Simulation summary

Within PBEsol, Br substituting for S (site 1 of 4) in YInGeS4 in P2_1 (1 of 16 replaced) is found to have a theoretical gap between the highest occupied and lowest unoccupied levels of 0.000 eV. Within r2SCAN, O substituting for P (site 1 of 2) in Al2PN in Cm (1 of 9 replaced) (remark: doubtful: a label or description may not fit the structure that was computed) is found to have a mean distance between the dopant and its 4 nearest neighbours of 2.122 angstrom. Within HSE06, a (110) slab of SrWGaO5 in C2/c (10.3 Å thick film) is found to have a density of states within about 0.2 eV of the Fermi energy of 0.166 states/eV per atom. Within r2SCAN+SOC, Rh3Pt5 in C2 is found to have a density of states within about 0.4 eV of the Fermi energy of 1.460 states/eV per atom. Within BEEF-vdW, a (100) slab of TaW5Mo in Fmm2 (7.9 Å thick film) is found to have a work function of 4.4 eV. Within PBEsol, Rh substituting for Fe in Ba3NbFe2O9 in P-3m1 (1 of 4 replaced) is found to have an energy of substitution of 1.4 eV. HfTi2TaS2Te5Se in Pm was studied in LDA (remark: doubtful: it includes the strain energy of another functional's geometry), where its E_f equals -0.9 eV/atom. Co substituting for Mn in La2MnAuN in P4/mmm (16.7% Co substitution) was studied in PBEsol (remark: doubtful), where its density of states within about 0.4 eV of the Fermi energy equals 0.753 states/eV per atom, its spin polarisation near the Fermi level equals -0.93 %, its total spin moment per cell equals 0.546 μB and its largest atomic spin magnetic moment equals 2.107 μB. A (11-20) slab of BaPdNiZn in R3m (6.5 Å thick film) was studied in r2SCAN, where its surface energy γ equals 0.9 J/m². CaCu2Al in R-3m was studied in HSE06, where its density of states within about 0.2 eV of the Fermi energy equals 0.352 states/eV per atom and its mean Fermi velocity ⟨vF⟩ equals 8.863 10⁵ m/s. LaCr2Si2C in P4/mmm was studied in r2SCAN, where its density of states within about 0.4 eV of the Fermi energy equals 0.630 states/eV per atom. A neutral Ti vacancy defect (site 2 of 5) in ordered Hf0.5Ti3.5CN in Pmm2 (supercell size: 36 atoms, reference: pure elements) was studied in rMS-RPBEl (remark: doubtful: it includes the strain energy of another functional's geometry), where its defect formation enthalpy ΔHf equals 3.9 eV. As substituting for Ge (next to 3 Hf and 6 Ru) in HfRuGe in Cc (1 in 12) was studied in PBEsol, where its density of states within about 0.4 eV of the Fermi energy equals 0.363 states/eV per atom. A (100) slab of Cu8Si in I4/mmm (7.5 Å thick film) was studied in HSE06, where its work function equals 4.3 eV. Within r2SCAN+D4, anticotunnite magnesium silicide is found to have a density of states within about 0.4 eV of the Fermi energy of 0.162 states/eV per atom. A neutral K vacancy defect in K2FeCuC6N6 in P-1 (periodic cell with 32 atoms) was studied in HSE06 (remark: doubtful), where its theoretical largest energy gap near the Fermi level equals 1.802 eV.